Computed values

- Sn3PtTi12 in Pmmm, orthorhombic: r2SCAN average Bader charge of Ti 0.68 e, average Bader charge of Pt -2.85 e, average Bader charge of Sn -1.79 e
- Zr5N6 in C2/m, monoclinic: r2SCAN real part ε_1 of the complex permittivity for 633 nm light 1.4, Im(ε) at 633 nm 2.0
- YSrSi3 in Cmcm, orthorhombic: r2SCAN volume per atom 22.3 Å^3/atom
- AuPd3Ba6 in P21/m, monoclinic: r2SCAN average Bader charge of Ba 1.06 e, average Bader charge of Pd -1.63 e, average Bader charge of Au -1.47 e
- PdAg2F7 in C2/c, monoclinic: r2SCAN saturation magnetization 0.076 T
- C15H12F2O2 in P-1: r2SCAN+rVV10 hole mass m_h at 2° off the b-axis 5.5 m_e
- TiULaO6 in P-31c, trigonal: HSE06 size of the largest magnetic moment inside any uranium atomic sphere 0.88 μB
- Pt12Mn3Mo in P4/mmm, tetragonal: r2SCAN saturation magnetization 0.73 T, spin polarization of the density of states at the Fermi level 24 %